At the PBEsol level, Bi_2 on clean Ta-terminated θ-TaN(0001) (energetically preferred 3D or upright adsorption geometry) shows a shortest Bi-Bi distance within the cluster of 2.71 Å, a shortest distance to a surface Ta atom of 2.91 Å, a net Bader charge on the cluster of -0.27 e, a net Hirshfeld spin moment on the cluster of 0.0 μB and an adhesion energy against the free cluster frozen in this shape (positive if bound) of 2.36 eV. At the r2SCAN+rVV10 level, adsorbed Bi cluster of size n = 6 on Mo(110) (lowest in energy among the flat-lying isomers) shows a shortest Bi-Bi distance within the cluster of 3.28 Å, a shortest distance to a surface Mo atom of 2.77 Å, a net Bader charge on the cluster of -1.21 e, a net Hirshfeld spin moment on the cluster of 0.0 μB and an adhesion energy against the free cluster frozen in this shape (positive if bound) of 20.74 eV. According to r2SCAN+rVV10, a supported Bi_6 cluster on a single layer of WSe2 (lowest in energy among the flat-lying isomers) (remark: the program warned about an electronic state) has a shortest Bi-Bi distance within the cluster of 2.85 Å, a shortest distance to a surface Se atom of 3.56 Å, a net Bader charge on the cluster of 0.28 e, a net Hirshfeld spin moment on the cluster of 0.1 μB and an adhesion energy against the free cluster frozen in this shape (positive if bound) of 1.38 eV.